{"compound": "rutile SnO2", "space_group": "P42/mnm", "system": "Ga on Sn's site next to a vacancy of O, charge +2, spin 1/2, about Cs symmetry, nucleus: Sn with 6 O at 2.04 to 2.10 Å, 4.85 Å from the atom with the most spin, mean of 2 alike", "method": "DD-PBE0 on HSE06 geometries", "remark": "the isotropic part lacks core polarization", "a_iso(¹¹⁹Sn) [MHz]": 12.2, "axial component b of the tin-119 hyperfine tensor (A∥ = A_iso + 2b) [MHz]": -0.68}